formula; case; method; remark; quadrupole coupling C_Q of ¹⁷O [MHz]
amorphous InGaZnO4 of low density (4.75 g/cm³); "O atom (bonded to 2 Ga and 1 Zn; 2.87 Å from the defect) at an O vacancy holding one H (charge -1; as H on metal; the missing O was bonded to 2 In and 1 Ga; nearest metals Ga at 1.6 Å, In at 2.3 Å, Ga at 3.3 Å, In at 3.6 Å and In at 3.7 Å)"; HSE06 on r2SCAN geometries; "such values missed their lab check; a learned potential made the glass; metals trap two of the electrons, and in HSE06 such forms are almost never as stable as charge +1"; 5.49